Computed values

When Sc3CuAu2In3 (P-62m) is calculated with r²SCAN, the number of electrons in occupied 3d states per Sc atom is 1.9, the band center ε_3d − E_F of occupied Sc states is -2.18 eV, the number of electrons in occupied 3d states per Cu atom is 9.7, the band center ε_3d − E_F of occupied Cu states is -3.69 eV, the number of electrons in occupied 5d states per Au atom is 9.5 and the band center ε_5d − E_F of occupied Au states is -5.42 eV.

When Au2AgCuZr2Mg2 (P-4m2) is calculated with r²SCAN, the number of electrons in occupied 4d states per Zr atom is 3.5, the band center ε_4d − E_F of occupied Zr states is -2.15 eV, the number of electrons in occupied 3d states per Cu atom is 9.7, the band center ε_3d − E_F of occupied Cu states is -2.99 eV, the number of electrons in occupied 4d states per Ag atom is 9.8 and the band center ε_4d − E_F of occupied Ag states is -5.34 eV.

We ran r2SCAN+rVV10 on C26H38Cl2N2O4Ru2 (P-1) and found that its number of electrons in occupied 2p states per N atom is 3.4, its centroid of the occupied N 2p PDOS (E_VBM = 0) is -5.59 eV, its number of electrons in occupied 1s states per H atom is 0.6, its centroid of the occupied H 1s PDOS (E_VBM = 0) is -5.93 eV, its number of electrons in occupied 4d states per Ru atom is 6.6 and its centroid of the occupied Ru 4d PDOS (E_VBM = 0) is -2.32 eV.

When ThRu3C (Pm-3m) is calculated with r²SCAN, the number of electrons in occupied 6d states per Th atom is 2.6, the band center ε_6d − E_F of occupied Th states is -3.12 eV, the number of electrons in occupied 5f states per Th atom is 0.7, the band center ε_5f − E_F of occupied Th states is -2.10 eV, the number of electrons in occupied 4d states per Ru atom is 7.0 and the band center ε_4d − E_F of occupied Ru states is -2.64 eV.

When Al4CoLaSi2 (P4/mmm) is calculated with r²SCAN, the number of electrons in occupied 5d states per La atom is 2.3, the band center ε_5d − E_F of occupied La states is -3.27 eV, the number of electrons in occupied 4f states per La atom is 0.3, the band center ε_4f − E_F of occupied La states is -1.53 eV, the number of electrons in occupied 3d states per Co atom is 8.1 and the band center ε_3d − E_F of occupied Co states is -1.79 eV.

We ran r²SCAN on Fe2NbHf (P4/mmm) and found that its number of electrons in occupied 5d states per Hf atom is 3.2, its band center ε_5d − E_F of occupied Hf states is -2.45 eV, its number of electrons in occupied 4d states per Nb atom is 4.3, its band center ε_4d − E_F of occupied Nb states is -2.67 eV, its number of electrons in occupied 3d states per Fe atom is 6.9 and its band center ε_3d − E_F of occupied Fe states is -1.99 eV.

When GaNiBO4 (Cmcm) is calculated with r2SCAN+U, the number of electrons in occupied 3d states per Ni atom is 8.2, the centroid of the occupied Ni 3d PDOS (E_VBM = 0) is -2.68 eV, the number of electrons in occupied 4s states per Ga atom is 0.5, the centroid of the occupied Ga 4s PDOS (E_VBM = 0) is -6.47 eV, the number of electrons in occupied 4p states per Ga atom is 0.7 and the centroid of the occupied Ga 4p PDOS (E_VBM = 0) is -4.59 eV.

We ran r²SCAN on AlCuHf4N2 (P-6m2) and found that its number of electrons in occupied 2p states per N atom is 4.0 and its band center ε_2p − E_F of occupied N states is -5.58 eV.

When Co2LaCaGe4 (Amm2) is calculated with r²SCAN, the number of electrons in occupied 5d states per La atom is 2.3, the band center ε_5d − E_F of occupied La states is -2.75 eV, the number of electrons in occupied 4f states per La atom is 0.2, the band center ε_4f − E_F of occupied La states is -1.67 eV, the number of electrons in occupied 3d states per Co atom is 8.0 and the band center ε_3d − E_F of occupied Co states is -1.54 eV.

When MnMg6N5 (P63/mcm) is calculated with r²SCAN, the number of electrons in occupied 3d states per Mn atom is 5.5, the centroid of the occupied Mn 3d PDOS (E_VBM = 0) is -2.64 eV, the number of electrons in occupied 2p states per N atom is 4.8 and the centroid of the occupied N 2p PDOS (E_VBM = 0) is -2.95 eV.

We ran r2SCAN+U on NpKF6 (P-31c) and found that its number of electrons in occupied 3p states per K atom is 6.0, its centroid of the occupied K 3p PDOS (E_VBM = 0) is -10.72 eV, its number of electrons in occupied 6d states per Np atom is 1.3, its centroid of the occupied Np 6d PDOS (E_VBM = 0) is -4.07 eV, its number of electrons in occupied 5f states per Np atom is 3.4 and its centroid of the occupied Np 5f PDOS (E_VBM = 0) is -1.80 eV.

When Pd2Fe2Zr2HfAs4 (Pm) is calculated with r²SCAN, the number of electrons in occupied 5d states per Hf atom is 3.0, the band center ε_5d − E_F of occupied Hf states is -3.14 eV, the number of electrons in occupied 4d states per Zr atom is 3.1, the band center ε_4d − E_F of occupied Zr states is -2.93 eV, the number of electrons in occupied 3d states per Fe atom is 6.8 and the band center ε_3d − E_F of occupied Fe states is -2.74 eV.